DFT results

DFT-r2SCAN gives Ru on the Co sublattice at the Σ3 (112)[1-10] symmetric tilt GB of CaF2-type CoSi2 (solute on the Co site 1.2 Å away from the interface plane, boundary area of 1.04 nm² per solute atom) (remark: not checked against measurements) a segregation energy from a substitutional site in bulk CoSi2 (negative if bound) of -0.62 eV.